Simulation summary

polar Pca2₁ phase of Hf₀.₅Zr₀.₅O₂ with 3.12 cat.% Be and compensating vacancies on 1.56% of O sites, (001) film, 0% biaxial strain, Zr₁₆Hf₁₅BeO₆₃ SQS cell, homogeneous polarization switching via Pbcm with O crossing the cation planes by DFT-PBEsol (remark: not checked against measurements) → energy barrier to polarisation reversal, ΔEb 147.2 meV per formula unit, relative energy of the reversed state (initial state = 0, dopants not redistributed) 0.8 meV per formula unit, spontaneous polarization Ps (half the switched charge along c) 71.0 μC cm⁻²
wurtzite AlN co-doped with Zn (16.7% of cation sites) and Ti (16.7% of cation sites), (0001)-oriented film at -2% epitaxial strain, biaxial, one Al₃₂Zn₈Ti₈N₄₈ special quasirandom structure, uniform switching through the hexagonal layered (h-BN-type) phase by HSE06 on r2SCAN+rVV10 geometries (remark: not checked against measurements) → energy barrier to polarisation reversal, ΔEb 481.7 meV per formula unit
wurtzite GaN co-doped with Mg (25% of cation sites) and Mo (8.33% of cation sites), zero stress, one Ga₃₂Mg₁₂Mo₄N₄₈ SQS supercell, best unconstrained minimum-energy path found for switching 48 f.u. by r2SCAN+rVV10 (remark: not checked against measurements) → energy barrier to polarisation reversal, ΔEb 89.1 meV per formula unit
Hf₀.₅Zr₀.₅O₂:(Y,F) in the polar Pca2₁ phase, 12.5% cation-site Y and 6.25% anion-site F, all stresses relaxed to zero, one SQS model Hf₁₄Zr₁₄Y₄O₆₀F₄, homogeneous (not domain-wall) switching with polar and spacer layers swapped by DFT-PBEsol (remark: not checked against measurements) → energy barrier to polarisation reversal, ΔEb 72.5 meV per formula unit, relative energy of the reversed state (initial state = 0, dopants not redistributed) 61.5 meV per formula unit, spontaneous polarization Ps (half the switched charge along c) 47.8 μC cm⁻²
Hf₀.₅Zr₀.₅O₂ (orthorhombic, Pca21, polar) with 1.56% of the anions replaced by N and 1.56% by F, σ = 0, Hf₁₆Zr₁₆O₆₂NF SQS (one configuration), homogeneous P reversal through Pbcm, O anions traversing the metal planes by DFT-r2SCAN (remark: not checked against measurements) → energy barrier to polarisation reversal, ΔEb 158.6 meV per formula unit, relative energy of the reversed state (initial state = 0, dopants not redistributed) 2.5 meV per formula unit, spontaneous polarization Ps (half the switched charge along c) 67.7 μC cm⁻²
Ti-alloyed polar Pca2₁ Hf₀.₅Zr₀.₅O₂ with Ti on 12.5% of cation sites, (111) film, -2% biaxial strain, Hf₁₄Zr₁₄Ti₄O₆₄ SQS cell, homogeneous polarization switching via Pbcm with O crossing the cation planes by r2SCAN+rVV10 (remark: not checked against measurements) → energy barrier to polarisation reversal, ΔEb 101.7 meV per formula unit, relative energy of the reversed state (initial state = 0, dopants not redistributed) -2.2 meV per formula unit, spontaneous polarization Ps (half the switched charge along c) 66.0 μC cm⁻², spontaneous polarisation normal to the film surface, Ps,⊥ 39.4 μC cm⁻²
Ce-doped wurtzite ZnO with Ce on 4.17% of cation sites and charge-compensating vacancies on 4.17% of cation sites, fully relaxed, one Zn₄₄Ce₂O₄₈ SQS, uniform switching through the layered hexagonal (P6_3/mmc) structure by DFT-r2SCAN (remark: not checked against measurements; includes an atom's hop to another site) → energy barrier to polarisation reversal, ΔEb 125.5 meV per formula unit, relative energy of the reversed state (initial state = 0, dopants not redistributed) 9.0 meV per formula unit, spontaneous polarization Ps (half the switched charge along c) 87.8 μC cm⁻²
HfO₂ (polar orthorhombic, No. 29) doped with Y and W on 12.5% and 6.25% of the cation sites respectively, all stresses relaxed to zero, one SQS model Hf₂₆Y₄W₂O₆₄, homogeneous (not domain-wall) switching with polar and spacer layers swapped by DFT-r2SCAN (remark: not checked against measurements; another path to the same state is lower) → energy barrier to polarisation reversal, ΔEb 43.6 meV per formula unit
Hf₀.₅Zr₀.₅O₂ (polar orthorhombic, No. 29) doped with Sr and Nb on 6.25% and 12.5% of the cation sites respectively, zero stress, one Hf₁₃Zr₁₃Nb₄Sr₂O₆₄ SQS supercell, coherent switching path through the t-phase by DFT (LDA) (remark: not checked against measurements; probably an upper bound) → energy barrier to polarisation reversal, ΔEb 38.3 meV per formula unit
ZrO₂ (polar orthorhombic, No. 29) doped with Y and Mo on 6.25% and 3.12% of the cation sites respectively, all stresses relaxed to zero, one SQS model Zr₂₉Y₂MoO₆₄, homogeneous (not domain-wall) switching with polar and spacer layers swapped by DFT (LDA) (remark: not checked against measurements) → energy barrier to polarisation reversal, ΔEb 29.2 meV per formula unit, relative energy of the reversed state (initial state = 0, dopants not redistributed) 0.9 meV per formula unit, spontaneous polarization Ps (half the switched charge along c) 55.8 μC cm⁻²
wurtzite GaN co-doped with Li (12.5% of cation sites) and Hf (25% of cation sites), zero stress, one Ga₃₀Hf₁₂Li₆N₄₈ SQS supercell, best unconstrained minimum-energy path found for switching 48 f.u. by DFT-r2SCAN (remark: not checked against measurements) → energy barrier to polarisation reversal, ΔEb 64.8 meV per formula unit
AlN (wurtzite, overall cation-site occupancy: Mg 25%, Zr 25%, adjacent basal planes filled with dopants in turn), homogeneous ferroelectric switching via the layered hexagonal (h-BN-like) state, Al₂₄Mg₁₂Zr₁₂N₄₈ supercell, zero external stress by HSE06 on r2SCAN+rVV10 geometries (remark: not checked against measurements) → energy barrier to polarisation reversal, ΔEb 49.5 meV per formula unit